DFT results

compound & space group & system & method & remark & result \\
\hline
Cd5S4Se & Cm & In on the Cd site (site 3 of 5), 1/15 substitution & GGA-PBEsol & - & substitution energy 0.70 eV \\
Sc2InAlN4 & C2/m & - & GGA-PBE & - & shortest distance between two atoms 2.152 Å \\
Cd5S3Te2 & I-4m2 & - & Stillinger-Weber (force field) & without LO-TO splitting & highest zone-center phonon 374 cm-1 \\
Pt4S2Se3Te3 & P3m1 & P on the Te site (site 2 of 3), 1/9 substitution & PBE+D3(BJ) & - & substitution energy -0.17 eV \\
scandium sesquioxide & R-3c & neutral O self-interstitial, O-rich limit, 40-atom supercell & DFT-LDA & doubtful: it includes the strain energy of another functional's geometry & formation energy 0.70 eV \\
hcp elemental ruthenium(10-10) surface & - & 9.4 Å thick film & GGA-PBEsol & doubtful: it includes the strain energy of another functional's geometry & surface energy 3.39 J/m2 \\
In3AlGa2P3As3(010) surface & Cm & 12.2 Å thick film & PET-OMAD-S (machine-learned potential) & - & surface energy 0.53 J/m2 \\
TiIrBr6 & C2 & sheet, 1 layer & PBE+D3(BJ) & - & formation energy -0.86 eV/atom \\
SnSi2Ge3(100) surface & Pmn2_1 & H-terminated 8.1 Å slab & HSE06 hybrid DFT & - & calculated band gap 1.84 eV \\
rucklidgeite (PbBi2Te4) & R-3m & free-standing 2D crystal, number of layers: 2 & rev-vdW-DF2 & - & electron affinity 4.61 eV \\
TaWMo & I4mm & - & GGA-PBEsol & - & lattice constant a 3.177 Å; lattice constant c 9.581 Å; density 15.82 g/cm³; mean distance to the nearest neighbour 2.734 Å; shortest distance between two atoms 2.716 Å \\
CoF2 & P42/mnm & (001) surface, 8.0 Å film & PBE+U & doubtful: it includes the strain energy of another functional's geometry & surface energy 0.97 J/m2 \\
TiZrPTe2 & R3m & - & DFT-LDA & - & volume 22.2 Å³/atom \\
ditantalum pentoxide(010) surface & Cmmm & 19.5 Å thick film & HSE06@PBE & - & ionization potential 6.82 eV \\
WMoSe4 & Cm & free-standing 2D crystal, number of layers: 2 & MACE-MPA-0+D3(BJ) (machine-learned potential) & - & cleavage energy 0.50 J/m2 \\
BiSbSeTe2 & - & free-standing 2D crystal & GGA-PBE & doubtful & ionization potential 5.28 eV \\